Computed values

- tetragonal manganese dihydride [I4/mmm, tetragonal]: PBEsol (remark: not the ground state) density 5.572 g/cm3, average nearest-neighbor distance 1.767 Å, lattice parameter a 2.900 Å, unit-cell parameter c 4.038 Å, average H-site bond length (3 nearest neighbors) 1.767 Å
- Ba2AlTaO6 [Fm-3m]: HSE06 density 7.633 g/cm3, average nearest-neighbor distance 2.145 Å, lattice parameter a 7.955 Å, average Al-site bond length (6 nearest neighbors) 1.974 Å
- monoclinic SrN₆ [P2₁/m, monoclinic]: PBEsol density 2.906 g/cm3, average nearest-neighbor distance 1.392 Å, lattice parameter a 5.290 Å, unit cell dimension b 4.011 Å, unit-cell parameter c 9.356 Å, β (conventional cell) 98.81 deg; vs experimental value: SrN6 (Fddd): density 2.73 g/cm³
- orthorhombic PdK₂Br₃Cl [Amm2, orthorhombic]: HSE06 density 3.207 g/cm3, average nearest-neighbor distance 2.653 Å, lattice parameter a 4.332 Å, unit cell dimension b 10.25 Å, unit-cell parameter c 10.73 Å, mean first-shell distance at the Br site 2.443 Å